Calculated properties

* hexagonal cobaltous oxide (P63/mmc): HSE06 largest atomic magnetic moment 2.58 μB, magnetisation μ0M 0.00 T, E(lowest non-FM order) − E(FM) -92 meV per magnetic atom [expt.: CoO (rock salt, Fm-3m): ordered moment 3.8 μB (for Co)]
* orthorhombic FeICl (I212121): r2SCAN+U largest atomic magnetic moment 3.49 μB, magnetisation μ0M 0.00 T, E(lowest non-FM order) − E(FM) -24 meV per magnetic atom
* Mn6IrGa (P-6m2): r2SCAN largest atomic magnetic moment 3.79 μB, magnetisation μ0M 0.76 T, abs((N_↑ − N_↓)/(N_↑ + N_↓)) at EF 24 %, E(lowest non-FM order) − E(FM) -175 meV per magnetic atom
* PtRhF8 (C2): r2SCAN (remark: the magnetic order is undecided) largest atomic magnetic moment 0.48 μB, magnetisation μ0M 0.00 T, E(lowest non-FM order) − E(FM) -0.3 meV per magnetic atom